Formula & Case & Method & Remark & Result \\
\hline
Ni_Si substitutional defect at the Σ5 (310)[001] symmetric tilt GB in CoSi$_2$ (fluorite) & solute swapped for a Si atom 2.0 Å from the plane of the boundary, one per 0.89 nm² of boundary area & r2SCAN & not checked against measurements & E$_{seg}$ vs. substitutional solute in bulk CoSi$_2$ (E$_{seg}$ < 0: segregation favored) -0.50 eV \\
Al substituting for Co at the coincidence interface of Si-terminated CoSi2(111) with N-terminated wurtzite AlN(000-1) & substituting on the most compressed Co site, one solute atom per 1.10 nm², matched at 9:13 surface cells, rotated by 13.9°, AlN strained by 0.7% and 0.7% & r2SCAN & not checked against measurements; an idealized interface, with no sites tried inside the AlN & E$_{seg}$ vs. substitutional solute in bulk CoSi$_2$ (E$_{seg}$ < 0: segregation favored) 0.72 eV \\
Sb substituting for Si at the coincidence interface of Si-terminated CoSi$_2$(111) with bcc Ta(110) & substitution at the Si site under greatest compression, one solute per 1.22 nm², 5:8 surface-cell ratio, relative rotation 24.7°, Ta under 0.5% and -1.5% strain & r2SCAN & not checked against measurements; an idealized interface, with no sites tried inside the Ta & E$_{seg}$ vs. substitutional solute in bulk CoSi$_2$ (E$_{seg}$ < 0: segregation favored) 0.42 eV \\
Si-site Zn at the coincidence heterointerface of CoSi$_2$(111) (Si termination) with Si$_3$N$_4$(0001) (β phase) & 1 solute per 0.49 nm², 4:1 surface unit cell match, twist angle 0°, Si$_3$N$_4$ strain -1.2% and -1.2% & RPBE & not checked against measurements; an idealized interface, with no sites tried inside the Si3N4; depends on the coverage, as the cell is narrow & min E$_{seg}$ vs. substitutional solute in bulk CoSi$_2$ (E$_{seg}$ < 0: segregation favored) -0.27 eV \\
substitutional Ru on the Si site at the Si-terminated CoSi$_2$(111)/Ti(0001) coincidence interface & Si-site substitution 0.9 Å from the interfacial plane, one impurity atom per 0.86 nm², supercell of 7:12 surface unit cells, 10.9° in-plane rotation, -2.2% and -2.2% strain applied to Ti & r2SCAN & not checked against measurements; an idealized interface, with no sites tried inside the Ti; the partner has distorted; a lower, rearranged form isn't counted; the host has moments that may be an artifact; the interface was relaxed in a higher electronic state & E$_{seg}$ vs. substitutional solute in bulk CoSi$_2$ (E$_{seg}$ < 0: segregation favored) 0.39 eV \\